Calculations on CaRh3Si2 [P6/mmm] with r2SCAN meta-GGA yield a Drude plasma frequency of 5.52 eV, a √⟨v_F²⟩ of 7.68 ×10⁵ m/s, a ρ$_0$ × λ of 13.2 ×10⁻¹⁶ Ω m², a smallest principal plasma frequency of 3.20 eV, a largest principal plasma frequency of 8.42 eV and a resistivity × MFP along the best axis of 6.05 ×10⁻¹⁶ Ω m². With r2SCAN meta-GGA, we obtain for LaRhSb [Pnma] a stiffness coefficient c$_{44}$ of 44.7 GPa, a stiffness coefficient c$_{55}$ of 41.9 GPa and a stiffness coefficient c$_{66}$ of 42.7 GPa. With r2SCAN meta-GGA, we obtain for Eu$_2$MoO$_4$(AsO$_4$) [I-4] a ΔH$_f$ of -2.60 eV atom⁻¹. With r2SCAN meta-GGA, we obtain for La$_2$AgGa$_7$ [P-4m2] a perceptual lightness L* of 82, an a* value of 0.00, a CIELAB yellow-blue coordinate b* of 0.00 and a CIE 1976 a,b chroma of 0.00. With HSE06 hybrid DFT, we obtain for Sr$_5$In$_2$N$_4$ [Cmce] a calculated band gap of 0.00 eV. With r2SCAN meta-GGA, we obtain for Cs$_3$RbTl$_2$F$_6$ [C2/m] a ΔH$_f$ of -2.51 eV atom⁻¹. Calculations on Na$_2$YWO$_4$(PO$_4$) [Ibca] with r2SCAN meta-GGA yield an E above hull of 24 meV atom⁻¹, a cohesive energy of 5.86 eV atom⁻¹, a crystal density of 4.23 g/cm3 and a formation energy per atom including spin-orbit coupling of -2.755 eV atom⁻¹. Calculations on Ba$_2$PuTcO$_6$ [Fm-3m] with r²SCAN+U yield a ΔH$_f$ of -2.94 eV atom⁻¹. Calculations on NbCoNiB$_2$ [I-4m2] with r2SCAN meta-GGA (remark: metallic, and in good metals electrons carry most of the heat) yield a ratio of bulk modulus to shear modulus of 1.51, a P-wave velocity V$_P$ of 8.31 km/s, a v$_t$ of 4.93 km/s, a v$_m$ of 5.45 km/s, a θ$_{Debye}$ of 765 K and a theoretical minimum κ$_L$ of 2.2 W m-1 K-1. Calculations on Li$_2$CrO$_4$·2H$_2$O [P2$_1$2$_1$2$_1$] with HSE06 hybrid DFT yield a calculated band gap of 4.53 eV. Calculations on AgCrO4 [Cmcm] with r2SCAN meta-GGA yield a net spin moment of 0.00 μB per atom. Calculations on V$_3$O$_4$F$_2$ [P-1] with r²SCAN+U shifted to the HSE06 gap yield a calculated energy difference ΔE (absorption onset minus band gap) of 0.08 eV, an absorption threshold for vertical transitions at α = 10 μm⁻¹ of 2.01 eV, an α at 589 nm (direct transitions only) of 17 per μm and an ideal solar cell efficiency η (thickness L = 0.5 μm, direct absorption) of 24.5 %. With r2SCAN meta-GGA, we obtain for Ca$_3$SnH$_2$ [Cmcm] an electron occupation of the 5s subshell per tin atom of 1.7, a Sn 5s-band center vs. VBM (occupied states) of -6.40 eV, an electron occupation of the 5p subshell per tin atom of 4.5, a Sn 5p-band center vs. VBM (occupied states) of -0.93 eV, an electron occupation of the 1s subshell per hydrogen atom of 1.7 and a H 1s-band center vs. VBM (occupied states) of -4.10 eV. Calculations on Ba$_3$HfV$_2$O$_9$ [C2] with r²SCAN+U yield a paramagnetic Curie temperature θ$_p$ of 23 K. With r2SCAN meta-GGA, we obtain for Nb$_2$WPd [Cmmm] a density of states at the Fermi energy of 0.54 per eV per atom. Calculations on Sr$_5$CaBr$_{12}$ [C2/m] with r²SCAN+rVV10 yield a ΔH$_f$ of -2.35 eV atom⁻¹. With r2SCAN meta-GGA, we obtain for Hf$_2$NiAs [P2$_1$/m] a main component V$_{zz}$ of the EFG tensor at Ni of -4.78 ×10²¹ V/m², a Ni quadrupolar asymmetry parameter η$_Q$ of 0.20, a magnitude of the Ni quadrupole coupling constant of 18.7 MHz, a highest pure quadrupole resonance frequency of nickel of 9.43 MHz, a main component V$_{zz}$ of the EFG tensor at As of 2.06 ×10²¹ V/m² and an As quadrupolar asymmetry parameter η$_Q$ of 0.08. With r2SCAN meta-GGA, we obtain for Sr$_2$CoRhIn$_4$ [Amm2] a nearest-neighbour Co–In distance of 2.76 Å, a nearest-neighbour Rh–In distance of 2.76 Å, a nearest-neighbour Sr–Rh distance of 3.10 Å and a nearest-neighbour Sr–Co distance of 3.14 Å. With r2SCAN meta-GGA, we obtain for BaNiGe [C2/m] a ΔH$_f$ of -0.55 eV atom⁻¹. With r2SCAN meta-GGA, we obtain for CaAlGe [P-6m2] an ε$_2$^inter(0.5 eV) of 11, an ε$_2$^inter(0.75 eV) of 23, an ε$_2$^inter(1 eV) of 17, an ε$_2$^inter(1.25 eV) of 8.6, an ε$_2$^inter(1.5 eV) of 12 and an ε$_2$^inter(2 eV) of 13. Calculations on Pd$_6$AgAu [P4/mmm] with r2SCAN meta-GGA yield an electron occupation of the 4d subshell per palladium atom of 9.3, a centroid of the occupied Pd 4d PDOS (E$_F$ = 0) of -2.25 eV, an electron occupation of the 4d subshell per silver atom of 9.8, a centroid of the occupied Ag 4d PDOS (E$_F$ = 0) of -4.16 eV, an electron occupation of the 5d subshell per gold atom of 9.7 and a centroid of the occupied Au 5d PDOS (E$_F$ = 0) of -3.97 eV. With r2SCAN meta-GGA, we obtain for Na9Sn4 [P63/mmc] a G of 11.1 GPa, an elastic modulus (E) of 28.0 GPa, a Poisson's ratio ν of 0.26, a crystal density of 3.12 g/cm3, a bulk modulus (K) of 19.6 GPa and an A^U of 0.91. Calculations on C$_{17}$H$_{19}$IrOS [P-1] with r²SCAN+rVV10 yield a hole effective mass at 8° from the a axis of 9.5 m_0 and a m$_h$* (10° from b*) of 18 m_0. With r2SCAN meta-GGA, we obtain for Ba$_2$Co$_2$Ge$_2$N [P-1] a stiffness coefficient c$_{45}$ of 1.5 GPa, a stiffness coefficient c$_{46}$ of 8.4 GPa and a stiffness coefficient c$_{56}$ of -5.4 GPa.